Relaxed structures from a DFT study of Ge on Hf's site in HfZrO4 (Pc)

They can include metastable forms and reference structures, such as a clean host or a free molecule. Learned potentials proposed many of the starting structures, and made any amorphous part.

A periodic cell (GeHf23O96Zr24, charge -2), relaxed in HSE06:
144
Lattice="-5.2731 -10.1022 5.0861 -5.25 5.0511 -10.1482 5.2808 -5.0511 -10.1641" pbc="T T T"
Zr -0.13 -1.202 -17.756
O -1.316 -4.82 -16.479
O -1.389 0.184 -16.489
O -0.664 -2.165 -15.928
Hf -2.448 -6.21 -15.231
Hf 0.21 -3.875 -15.229
Hf -2.426 -1.174 -15.219
O -1.165 -4.883 -13.961
O -3.815 -0.166 -13.963
O -1.18 0.19 -13.956
O -3.747 -5.336 -13.858
O -4.556 -7.951 -13.382
O -1.874 -7.271 -13.401
O 0.722 -2.873 -13.415
O -4.506 -2.824 -13.366
O -1.905 -2.193 -13.43
Zr -2.78 -8.915 -12.689
Zr -5.412 -6.196 -12.717
Zr -0.146 -6.24 -12.681
Zr -2.795 -3.899 -12.691
Zr 2.501 -3.859 -12.687
Zr -0.155 -1.193 -12.69
Zr -2.782 1.185 -12.683
O -4.029 -10.283 -11.407
O -1.394 -9.922 -11.431
O -4.049 -5.231 -11.376
O 1.226 -5.238 -11.415
O -1.407 -4.874 -11.412
O 3.859 -4.88 -11.417
O -4.05 -0.18 -11.408
O -1.441 0.172 -11.412
O -3.329 -7.917 -10.856
O -5.975 -7.239 -10.867
O -0.706 -7.234 -10.86
O 1.914 -2.857 -10.894
O -5.967 -2.179 -10.862
O -0.718 -2.198 -10.87
O -3.346 2.189 -10.867
O -3.339 -2.872 -10.844
Hf -5.078 -8.918 -10.153
Hf 0.189 -8.933 -10.162
Hf 0.19 -3.878 -10.154
Hf -2.429 -11.28 -10.148
Hf -2.446 -6.229 -10.135
Hf 2.828 -6.243 -10.143
Hf -5.085 -3.87 -10.134
Hf -2.458 -1.187 -10.148
Hf -5.086 1.172 -10.137
O -3.826 -10.299 -8.883
O -1.186 -9.919 -8.914
O -3.822 -5.229 -8.866
O 1.452 -5.228 -8.892
O -6.448 -4.875 -8.856
O -1.191 -4.871 -8.887
O 4.086 -4.908 -8.887
O -3.828 -0.184 -8.88
O -6.455 0.162 -8.872
O -1.211 0.184 -8.885
O -1.903 -12.33 -8.4
O 3.367 -7.261 -8.364
O -4.571 -7.92 -8.349
O 0.709 -7.916 -8.349
O -7.196 -7.229 -8.328
O -1.927 -7.229 -8.319
O -4.559 -2.865 -8.326
O 0.703 -2.876 -8.344
O -7.183 -2.188 -8.34
O -1.924 -2.17 -8.331
O -4.548 2.167 -8.337
Zr -0.145 -11.252 -7.552
Zr 2.466 -8.958 -7.592
Zr -2.796 -8.944 -7.609
Zr -5.413 -6.236 -7.602
Zr -0.147 -6.236 -7.604
Zr -8.053 -3.851 -7.572
Zr -2.786 -3.859 -7.606
Zr 2.487 -3.876 -7.608
Zr -5.413 -1.175 -7.592
Zr -0.149 -1.179 -7.612
Zr -2.775 1.179 -7.609
O 1.451 -10.515 -6.481
O -1.584 -10.11 -6.467
O -4.127 -10.259 -6.332
O -9.313 -5.255 -6.318
O -4.047 -5.229 -6.33
O 1.226 -5.207 -6.345
O -6.67 -4.878 -6.328
O -1.423 -4.799 -6.339
O -4.011 -0.192 -6.331
O -1.394 0.193 -6.335
O 1.967 -7.865 -5.855
O -0.696 -12.321 -5.779
O -3.332 -7.916 -5.787
O -5.987 -7.25 -5.803
O -0.683 -7.063 -5.761
O -3.351 -2.85 -5.789
O 1.917 -2.845 -5.799
O -5.983 -2.191 -5.806
O -0.705 -2.175 -5.788
O -3.341 2.195 -5.812
O -8.568 -2.944 -5.704
Hf -5.106 -8.927 -5.065
Hf -7.721 -6.226 -5.066
Hf -2.452 -6.217 -5.073
Hf -5.09 -3.866 -5.067
Hf 0.178 -3.872 -5.08
Hf -2.441 -1.171 -5.069
Hf 0.186 -13.983 -5.047
Hf -2.459 -11.275 -5.049
Ge 0.216 -8.649 -5.039
O -3.899 -10.309 -3.809
O -9.09 -5.259 -3.784
O -3.834 -5.218 -3.81
O -6.457 -4.887 -3.81
O -1.206 -4.849 -3.801
O -3.814 -0.17 -3.803
O -1.181 0.166 -3.807
O -1.355 -9.994 -3.716
O -1.907 -12.36 -3.282
O -4.554 -7.923 -3.273
O -7.188 -7.242 -3.271
O -1.937 -7.217 -3.255
O -4.553 -2.864 -3.27
O 0.7 -2.866 -3.268
O -1.931 -2.176 -3.264
Zr -2.782 -8.948 -2.552
Zr -5.416 -6.238 -2.537
Zr -0.175 -6.228 -2.529
Zr -2.791 -3.863 -2.534
Zr -0.155 -1.183 -2.531
O -4.039 -10.28 -1.253
O -4.05 -5.232 -1.284
O -1.405 -9.897 -1.219
O -1.427 -4.859 -1.249
O -3.353 -7.907 -0.703
O -5.979 -7.246 -0.737
O -3.36 -2.852 -0.734
O -0.723 -2.204 -0.73
Hf -2.449 -11.272 0.014
Hf -5.078 -8.908 0.029
Hf -2.465 -6.23 0.009
O -3.846 -5.197 1.212
O -3.826 -10.272 1.284
O -4.567 -7.918 1.842

A periodic cell (GeHf23O96Zr24), relaxed in HSE06:
144
Lattice="-5.2731 -10.1022 5.0861 -5.25 5.0511 -10.1482 5.2808 -5.0511 -10.1641" pbc="T T T"
Zr -0.138 -1.182 -17.768
O -1.413 -4.891 -16.485
O -1.396 0.173 -16.517
O -0.718 -2.215 -16.004
Hf -2.438 -6.239 -15.217
Hf 0.187 -3.863 -15.213
Hf -2.434 -1.175 -15.229
O -1.165 -4.904 -13.961
O -3.819 -0.184 -13.963
O -1.167 0.173 -14.012
O -3.789 -5.23 -13.946
O -1.896 -2.227 -13.493
O -4.532 -7.932 -13.427
O -1.9 -7.257 -13.433
O -4.542 -2.865 -13.431
O 0.715 -2.859 -13.443
Zr -2.763 -8.929 -12.683
Zr -5.375 -6.254 -12.663
Zr -0.137 -6.243 -12.677
Zr -2.761 -3.86 -12.683
Zr 2.47 -3.857 -12.714
Zr -2.801 1.178 -12.692
Zr -0.184 -1.153 -12.642
O -1.645 -0.037 -11.599
O -4.035 -10.295 -11.386
O -1.407 -9.924 -11.398
O -4.037 -5.238 -11.392
O 1.227 -5.208 -11.42
O -1.415 -4.888 -11.411
O 3.851 -4.858 -11.443
O -4.15 -0.161 -11.393
O -3.339 -7.904 -10.895
O -5.973 -7.264 -10.873
O -0.716 -7.246 -10.865
O -3.368 -2.847 -10.906
O 1.889 -2.782 -10.94
O -6.005 -2.221 -10.884
O -0.743 -2.246 -10.898
O -3.362 2.189 -10.884
Hf 2.817 -6.219 -10.168
Hf 0.181 -3.87 -10.156
Hf -2.47 -1.175 -10.17
Hf -2.446 -11.274 -10.122
Hf -5.071 -8.931 -10.142
Hf 0.177 -8.925 -10.133
Hf -2.455 -6.234 -10.135
Hf -5.078 -3.877 -10.133
Hf -5.109 1.189 -10.138
O -1.016 0.255 -9.109
O -1.184 -9.926 -8.862
O -3.808 -5.212 -8.86
O 1.45 -5.221 -8.891
O -1.183 -4.859 -8.878
O 4.082 -4.881 -8.909
O -3.778 -0.142 -8.876
O -6.439 0.159 -8.865
O -3.807 -10.288 -8.804
O -6.428 -4.888 -8.846
O -1.902 -12.3 -8.356
O -4.535 -7.894 -8.379
O 3.35 -7.249 -8.386
O -4.521 -2.839 -8.364
O 0.744 -2.833 -8.386
O -4.55 2.203 -8.355
O 0.711 -7.91 -8.348
O -7.172 -7.239 -8.323
O -1.939 -7.232 -8.319
O -7.174 -2.209 -8.347
O -1.891 -2.121 -8.343
Zr -0.11 -1.127 -7.685
Zr -0.157 -11.299 -7.597
Zr 2.481 -8.909 -7.6
Zr -5.394 -6.268 -7.579
Zr -0.156 -6.237 -7.605
Zr -8.031 -3.886 -7.578
Zr 2.482 -3.875 -7.61
Zr -2.764 -3.831 -7.605
Zr -5.41 -1.187 -7.592
Zr -2.789 1.217 -7.603
Zr -2.827 -8.894 -7.543
O -1.396 0.191 -6.423
O 1.193 -10.281 -6.325
O -1.489 -9.959 -6.314
O -9.317 -5.242 -6.329
O -4.041 -5.233 -6.319
O 1.21 -5.223 -6.348
O -6.671 -4.979 -6.299
O -1.412 -4.86 -6.333
O -4.05 -0.173 -6.33
O -4.297 -10.058 -6.23
O -0.711 -12.307 -5.79
O 1.898 -7.899 -5.82
O -0.743 -7.263 -5.814
O -8.607 -2.87 -5.795
O 1.924 -2.862 -5.807
O -3.355 -2.85 -5.808
O -5.997 -2.238 -5.823
O -0.712 -2.181 -5.84
O -3.351 2.197 -5.8
O -3.376 -7.896 -5.713
O -5.943 -7.454 -5.741
Hf 0.187 -13.99 -5.082
Hf 0.178 -8.918 -5.058
Hf -2.447 -6.202 -5.051
Hf -5.082 -3.884 -5.051
Hf 0.168 -3.851 -5.085
Hf -2.437 -1.168 -5.106
Hf -2.447 -11.299 -5.015
Hf -7.71 -6.295 -5.03
Ge -4.945 -8.788 -4.936
O -1.193 0.177 -3.852
O -3.758 -10.241 -3.78
O -1.151 -9.938 -3.779
O -9.076 -5.243 -3.797
O -3.819 -5.222 -3.784
O -6.44 -4.891 -3.781
O -1.193 -4.866 -3.802
O -3.82 -0.182 -3.809
O -1.904 -12.299 -3.264
O -4.56 -7.925 -3.32
O -1.926 -7.233 -3.271
O -4.565 -2.868 -3.27
O 0.687 -2.845 -3.302
O -1.936 -2.177 -3.299
O -7.191 -7.217 -3.224
Zr -2.74 -8.919 -2.507
Zr -5.411 -6.234 -2.5
Zr -0.165 -6.236 -2.527
Zr -2.789 -3.845 -2.517
Zr -0.164 -1.174 -2.549
O -4.042 -10.282 -1.254
O -1.412 -9.937 -1.233
O -4.071 -5.221 -1.237
O -1.467 -4.875 -1.245
O -3.383 -7.882 -0.763
O -0.747 -2.197 -0.761
O -5.997 -7.247 -0.712
O -3.379 -2.834 -0.733
Hf -2.453 -11.296 0.027
Hf -5.08 -8.921 0.005
Hf -2.468 -6.232 0.02
O -3.819 -10.266 1.274
O -3.826 -5.221 1.292
O -4.549 -7.916 1.807

A periodic cell (GeHf23O96Zr24), relaxed in HSE06:
144
Lattice="-5.2731 -10.1022 5.0861 -5.25 5.0511 -10.1482 5.2808 -5.0511 -10.1641" pbc="T T T"
Zr -0.136 -1.181 -17.752
O -1.403 -4.858 -16.485
O -1.42 0.172 -16.473
O -0.703 -2.2 -15.959
Hf -2.43 -6.23 -15.233
Hf 0.193 -3.871 -15.217
Hf -2.427 -1.188 -15.204
O -3.792 -5.231 -13.966
O -1.159 -4.896 -13.946
O -3.766 -0.172 -13.937
O -1.147 0.168 -13.942
O -4.53 -7.914 -13.415
O -1.881 -7.261 -13.445
O -4.517 -2.875 -13.424
O 0.728 -2.86 -13.429
O -1.881 -2.193 -13.428
Zr -2.761 -8.915 -12.669
Zr -0.114 -6.271 -12.682
Zr -5.398 -6.248 -12.667
Zr -2.751 -3.874 -12.679
Zr 2.487 -3.863 -12.684
Zr -0.118 -1.174 -12.653
Zr -2.747 1.187 -12.662
O -4.041 -10.277 -11.388
O -1.396 -9.925 -11.406
O -4.024 -5.23 -11.429
O 1.226 -5.229 -11.407
O -1.389 -4.872 -11.386
O 3.838 -4.87 -11.41
O -4.032 -0.175 -11.392
O -1.402 0.176 -11.398
O -3.338 -7.896 -10.881
O -5.971 -7.252 -10.866
O -0.702 -7.257 -10.896
O -3.341 -2.841 -10.911
O 1.902 -2.822 -10.904
O -5.993 -2.222 -10.917
O -0.699 -2.192 -10.87
O -3.352 2.205 -10.884
Hf 0.207 -8.928 -10.173
Hf -2.446 -11.271 -10.13
Hf -5.07 -8.918 -10.117
Hf -2.437 -6.226 -10.142
Hf 2.808 -6.242 -10.147
Hf -5.062 -3.879 -10.148
Hf 0.189 -3.882 -10.128
Hf -2.438 -1.187 -10.124
Hf -5.077 1.186 -10.137
O -1.178 -9.918 -8.876
O -3.803 -5.223 -8.925
O 1.45 -5.227 -8.873
O -6.453 -4.86 -8.876
O 4.085 -4.879 -8.877
O -3.806 -0.151 -8.872
O -6.443 0.173 -8.876
O -1.165 0.191 -8.882
O -3.794 -10.264 -8.848
O -1.172 -4.859 -8.808
O -7.196 -7.244 -8.354
O -1.904 -7.247 -8.373
O 3.348 -7.241 -8.351
O -4.534 -2.82 -8.412
O 0.734 -2.85 -8.364
O -7.185 -2.179 -8.352
O -1.916 -12.286 -8.345
O -4.534 -7.908 -8.33
O 0.701 -7.914 -8.346
O -1.918 -2.18 -8.343
O -4.546 2.203 -8.344
Zr -0.153 -11.284 -7.611
Zr -2.761 -8.877 -7.583
Zr 2.48 -8.915 -7.619
Zr -0.188 -6.26 -7.554
Zr -5.433 -6.224 -7.603
Zr -8.057 -3.855 -7.591
Zr -2.818 -3.892 -7.557
Zr 2.471 -3.867 -7.597
Zr -5.403 -1.186 -7.606
Zr -0.155 -1.192 -7.617
Zr -2.781 1.188 -7.589
O -4.277 -5.011 -6.511
O 1.224 -10.279 -6.353
O -4.035 -10.175 -6.302
O -1.412 -9.907 -6.319
O -9.355 -5.219 -6.307
O 1.146 -5.195 -6.322
O -6.785 -4.885 -6.31
O -4.053 -0.165 -6.324
O -1.407 0.166 -6.327
O -1.656 -5.087 -6.231
O -0.727 -12.292 -5.805
O 1.897 -7.884 -5.824
O -5.999 -7.244 -5.8
O -8.638 -2.837 -5.795
O -3.377 -2.805 -5.809
O 1.912 -2.849 -5.798
O -0.747 -2.264 -5.848
O -6.001 -2.203 -5.828
O -3.349 2.202 -5.788
O -3.306 -7.693 -5.745
O -0.734 -7.251 -5.715
Hf 0.167 -13.967 -5.06
Hf -2.448 -11.276 -5.053
Hf 0.195 -8.945 -5.056
Hf -5.104 -3.872 -5.085
Hf -2.453 -1.18 -5.069
Hf -5.074 -8.865 -5.029
Hf -7.742 -6.229 -5.048
Hf 0.182 -3.86 -5.018
Ge -2.304 -6.362 -4.938
O -3.655 -5.308 -4.017
O -3.803 -10.266 -3.786
O -1.177 -9.937 -3.792
O -9.078 -5.213 -3.776
O -6.414 -4.907 -3.791
O -1.129 -4.923 -3.784
O -3.82 -0.195 -3.789
O -1.191 0.172 -3.797
O -1.918 -12.301 -3.272
O -7.188 -7.247 -3.258
O -1.92 -7.24 -3.328
O -4.529 -2.932 -3.254
O 0.714 -2.864 -3.264
O -1.903 -2.217 -3.297
O -4.554 -7.937 -3.225
Zr -2.748 -3.922 -2.596
Zr -2.777 -8.926 -2.509
Zr -5.42 -6.265 -2.521
Zr -0.102 -6.245 -2.512
Zr -0.161 -1.18 -2.513
O -1.418 -9.934 -1.254
O -4.034 -5.238 -1.33
O -1.407 -4.873 -1.258
O -4.056 -10.29 -1.244
O -3.359 -7.908 -0.721
O -5.994 -7.249 -0.722
O -3.35 -2.867 -0.735
O -0.729 -2.192 -0.721
Hf -2.465 -11.278 0.017
Hf -5.094 -8.928 0.018
Hf -2.447 -6.231 0.001
O -3.831 -5.219 1.242
O -3.837 -10.276 1.287
O -4.575 -7.907 1.805

A periodic cell (GeHf23O96Zr24, charge -1, net moment 1 μB), relaxed in HSE06:
144
Lattice="-5.2731 -10.1022 5.0861 -5.25 5.0511 -10.1482 5.2808 -5.0511 -10.1641" pbc="T T T"
Zr -0.138 -1.187 -17.782
O -1.386 -4.87 -16.496
O -1.394 0.18 -16.517
O -0.703 -2.202 -15.989
Hf -2.431 -6.227 -15.228
Hf 0.206 -3.861 -15.221
Hf -2.43 -1.177 -15.232
O -3.804 -5.224 -13.961
O -1.169 -4.889 -13.969
O -3.822 -0.194 -13.966
O -1.181 0.18 -14.002
O -1.905 -2.221 -13.477
O -4.548 -7.919 -13.432
O -1.919 -7.23 -13.423
O -4.554 -2.873 -13.415
O 0.72 -2.865 -13.416
Zr -2.785 -8.912 -12.694
Zr -5.408 -6.243 -12.677
Zr -0.144 -6.234 -12.689
Zr -2.768 -3.857 -12.682
Zr 2.48 -3.855 -12.684
Zr -2.783 1.158 -12.693
Zr -0.141 -1.148 -12.642
O -1.541 0.032 -11.542
O -4.04 -10.285 -11.44
O -1.414 -9.911 -11.41
O -4.041 -5.235 -11.405
O 1.224 -5.248 -11.421
O -1.41 -4.88 -11.413
O 3.865 -4.876 -11.436
O -4.105 -0.162 -11.415
O -3.348 -7.903 -10.892
O -5.972 -7.238 -10.857
O -0.715 -7.249 -10.874
O -3.351 -2.849 -10.887
O -5.988 -2.202 -10.871
O -0.7 -2.217 -10.869
O -3.333 2.186 -10.872
O 1.958 -2.924 -10.828
Hf -2.452 -11.288 -10.153
Hf -5.08 -8.936 -10.16
Hf 2.814 -6.221 -10.166
Hf -2.441 -1.155 -10.154
Hf 0.178 -8.92 -10.138
Hf -2.447 -6.239 -10.136
Hf -5.072 -3.872 -10.145
Hf 0.192 -3.878 -10.141
Hf -5.098 1.178 -10.149
O -3.827 -10.254 -8.939
O -1.196 -9.934 -8.88
O -3.821 -5.23 -8.875
O 1.44 -5.246 -8.886
O -6.445 -4.879 -8.874
O -1.191 -4.884 -8.88
O 4.073 -4.88 -8.912
O -3.855 -0.192 -8.89
O -6.465 0.175 -8.88
O -1.251 0.205 -8.891
O -1.917 -12.289 -8.353
O 3.344 -7.243 -8.374
O -4.549 2.185 -8.36
O -4.555 -7.925 -8.335
O 0.708 -7.929 -8.343
O -7.183 -7.23 -8.308
O -1.927 -7.248 -8.329
O -4.553 -2.873 -8.339
O 0.705 -2.872 -8.337
O -7.186 -2.187 -8.342
O -1.911 -2.186 -8.349
Zr -0.149 -1.13 -7.67
Zr -0.147 -11.286 -7.608
Zr -2.808 -8.973 -7.591
Zr 2.487 -8.92 -7.615
Zr -5.402 -6.244 -7.605
Zr -0.159 -6.246 -7.603
Zr -8.042 -3.871 -7.593
Zr -2.773 -3.855 -7.607
Zr 2.473 -3.86 -7.624
Zr -5.413 -1.18 -7.608
Zr -2.773 1.17 -7.639
O -3.873 -10.46 -6.444
O 1.245 -10.297 -6.34
O -1.354 -9.885 -6.328
O -9.315 -5.235 -6.331
O -4.035 -5.237 -6.331
O 1.214 -5.23 -6.343
O -6.678 -4.889 -6.326
O -1.412 -4.864 -6.335
O -4.034 -0.181 -6.339
O -1.398 0.2 -6.342
O -0.718 -12.294 -5.817
O 1.907 -7.904 -5.824
O -0.727 -7.237 -5.784
O -8.612 -2.864 -5.789
O -3.352 -2.856 -5.796
O 1.927 -2.868 -5.789
O -5.985 -2.204 -5.803
O -0.716 -2.184 -5.815
O -3.347 2.19 -5.794
O -3.375 -7.932 -5.75
O -5.942 -7.199 -5.705
Hf 0.17 -13.974 -5.087
Hf -2.472 -11.26 -5.086
Hf 0.189 -8.931 -5.077
Hf -2.443 -6.216 -5.059
Hf -5.085 -3.877 -5.071
Hf 0.175 -3.859 -5.087
Hf -2.441 -1.17 -5.083
Hf -7.734 -6.239 -5.049
Ge -4.993 -8.594 -4.931
O -3.792 -10.303 -3.764
O -1.184 -9.932 -3.803
O -9.103 -5.222 -3.81
O -3.838 -5.225 -3.799
O -1.206 -4.873 -3.811
O -6.473 -4.849 -3.794
O -3.822 -0.175 -3.805
O -1.191 0.175 -3.815
O -4.568 -7.888 -3.269
O -1.941 -7.239 -3.267
O -4.571 -2.869 -3.267
O 0.688 -2.866 -3.286
O -1.939 -2.182 -3.276
O -1.916 -12.296 -3.248
O -7.213 -7.197 -3.226
Zr -2.774 -8.952 -2.53
Zr -5.45 -6.194 -2.507
Zr -0.168 -6.242 -2.535
Zr -2.799 -3.857 -2.526
Zr -0.159 -1.185 -2.543
O -1.421 -9.925 -1.253
O -1.454 -4.878 -1.26
O -4.053 -10.284 -1.246
O -4.071 -5.222 -1.249
O -3.369 -7.905 -0.738
O -5.984 -7.233 -0.714
O -3.368 -2.854 -0.72
O -0.735 -2.2 -0.744
Hf -2.459 -11.289 0.021
Hf -5.092 -8.924 0.009
Hf -2.472 -6.237 0.005
O -3.83 -10.275 1.276
O -3.839 -5.23 1.276
O -4.562 -7.919 1.813

A periodic cell (GeHf23O96Zr24, charge -1, net moment 1 μB), relaxed in HSE06:
144
Lattice="-5.2731 -10.1022 5.0861 -5.25 5.0511 -10.1482 5.2808 -5.0511 -10.1641" pbc="T T T"
Zr -0.141 -1.196 -17.756
O -1.336 -4.835 -16.48
O -1.394 0.186 -16.488
O -0.708 -2.187 -15.937
Hf -2.453 -6.21 -15.239
Hf 0.207 -3.881 -15.229
Hf -2.425 -1.167 -15.212
O -1.165 -4.882 -13.956
O -3.819 -0.175 -13.951
O -1.187 0.177 -13.963
O -3.774 -5.253 -13.917
O -4.55 -7.924 -13.403
O -1.897 -7.246 -13.401
O 0.714 -2.874 -13.42
O -4.549 -2.839 -13.421
O -1.922 -2.19 -13.42
Zr -2.782 -8.912 -12.69
Zr -5.404 -6.182 -12.736
Zr -0.14 -6.244 -12.681
Zr -2.756 -3.902 -12.683
Zr 2.501 -3.859 -12.686
Zr -0.149 -1.192 -12.688
Zr -2.78 1.193 -12.678
O -4.04 -10.283 -11.41
O -1.399 -9.924 -11.435
O -4.035 -5.234 -11.399
O 1.227 -5.236 -11.409
O -1.403 -4.875 -11.405
O 3.859 -4.882 -11.417
O -4.052 -0.172 -11.401
O -1.436 0.171 -11.413
O -3.328 -7.92 -10.856
O -5.971 -7.236 -10.881
O -0.704 -7.239 -10.862
O -3.351 -2.855 -10.89
O 1.918 -2.85 -10.891
O -5.966 -2.183 -10.866
O -0.719 -2.203 -10.875
O -3.349 2.195 -10.872
Hf -5.08 -8.912 -10.153
Hf 0.188 -8.938 -10.164
Hf -2.435 -11.28 -10.15
Hf -2.441 -6.239 -10.132
Hf 2.822 -6.24 -10.141
Hf -5.074 -3.874 -10.144
Hf 0.197 -3.874 -10.149
Hf -2.454 -1.187 -10.147
Hf -5.084 1.181 -10.127
O -3.827 -10.298 -8.884
O -1.185 -9.924 -8.92
O -3.812 -5.225 -8.876
O 1.448 -5.231 -8.879
O -6.446 -4.878 -8.881
O -1.177 -4.88 -8.878
O 4.078 -4.885 -8.884
O -3.821 -0.18 -8.876
O -6.458 0.166 -8.869
O -1.197 0.174 -8.885
O -1.91 -12.325 -8.395
O -4.567 -7.919 -8.352
O 0.714 -7.926 -8.339
O -7.193 -7.234 -8.342
O -1.915 -7.231 -8.312
O 3.342 -7.249 -8.333
O -4.543 -2.869 -8.34
O 0.716 -2.874 -8.343
O -7.18 -2.188 -8.341
O -1.917 -2.188 -8.346
O -4.554 2.172 -8.332
Zr -0.146 -11.252 -7.56
Zr 2.461 -8.974 -7.596
Zr -2.788 -8.946 -7.612
Zr -5.414 -6.237 -7.609
Zr -0.133 -6.245 -7.609
Zr -8.055 -3.856 -7.586
Zr -2.774 -3.872 -7.597
Zr 2.495 -3.857 -7.611
Zr -5.409 -1.185 -7.596
Zr -0.144 -1.181 -7.612
Zr -2.775 1.181 -7.603
O -1.545 -10.071 -6.46
O 1.396 -10.461 -6.448
O -4.11 -10.266 -6.333
O -9.311 -5.25 -6.324
O -4.047 -5.236 -6.335
O 1.233 -5.238 -6.335
O -6.67 -4.877 -6.339
O -1.41 -4.89 -6.33
O -4.017 -0.196 -6.329
O -1.398 0.179 -6.336
O -0.705 -12.32 -5.788
O -3.338 -7.917 -5.79
O 1.894 -7.933 -5.754
O -5.99 -7.252 -5.81
O -3.343 -2.865 -5.793
O 1.917 -2.857 -5.801
O -5.98 -2.193 -5.806
O -0.717 -2.205 -5.807
O -3.356 2.197 -5.812
O -0.673 -7.201 -5.709
O -8.577 -2.925 -5.731
Hf 0.187 -13.981 -5.059
Hf -2.446 -11.259 -5.072
Hf -5.103 -8.926 -5.067
Hf -7.722 -6.222 -5.068
Hf -2.465 -6.24 -5.053
Hf -5.092 -3.873 -5.076
Hf 0.183 -3.878 -5.076
Hf -2.444 -1.177 -5.068
Ge 0.276 -8.596 -4.935
O -3.86 -10.295 -3.808
O -1.256 -9.898 -3.81
O -9.096 -5.247 -3.788
O -3.835 -5.224 -3.814
O -6.462 -4.881 -3.814
O -1.205 -4.851 -3.798
O -3.817 -0.174 -3.801
O -1.182 0.161 -3.809
O -1.916 -12.29 -3.267
O -4.554 -7.919 -3.278
O -7.191 -7.244 -3.277
O -4.56 -2.87 -3.272
O 0.697 -2.87 -3.271
O -1.931 -2.181 -3.263
O -1.944 -7.198 -3.23
Zr -2.778 -8.934 -2.557
Zr -5.424 -6.24 -2.536
Zr -0.182 -6.196 -2.511
Zr -2.798 -3.862 -2.534
Zr -0.156 -1.184 -2.529
O -4.039 -10.285 -1.257
O -1.402 -9.904 -1.261
O -4.053 -5.235 -1.28
O -1.426 -4.861 -1.25
O -3.352 -7.913 -0.713
O -5.988 -7.254 -0.743
O -3.361 -2.853 -0.732
O -0.727 -2.199 -0.714
Hf -2.445 -11.273 -0.001
Hf -5.08 -8.914 0.025
Hf -2.464 -6.238 0.007
O -3.84 -5.205 1.221
O -3.826 -10.279 1.277
O -4.565 -7.917 1.83
